Computed values

We ran r2SCAN on Hf₃Ni₂Si₄ (C2/m, monoclinic) and found that its volume is 14.9 Å³/atom.